DFT results

Crystal; Space group; Theory; Result; measured
trigonal Zr₂Te₂I; P3̄m1, No. 164; r2SCAN+D4; "crystallographic density Dx 6.61 g/cm3; Fermi-level density of states 0.673 per eV per atom"; -
rhombohedral NaSbTe₂; R3̄m, No. 166; r2SCAN+rVV10; "crystallographic density Dx 5.36 g/cm3; decomposition energy (negative if stable) -30 meV/atom; cohesive energy of the solid 2.77 eV per atom"; NaSbTe2 (cubic, Fm-3m): density = 5.24 g/cm³ (X-ray density, metastable, quenched)
trigonal Ag₁₄Sb₁₂O₃₇; P3, No. 143; DFT-r2SCAN; "crystallographic density Dx 6.62 g/cm3; decomposition energy (negative if stable) 52 meV/atom; Fermi-level density of states 0.06 per eV per atom"; -
monoclinic NbTaO₅; Cm, No. 8; r2SCAN+rVV10; "crystallographic density Dx 6.07 g/cm3; decomposition energy (negative if stable) 33 meV/atom; cohesive energy of the solid 7.19 eV per atom"; -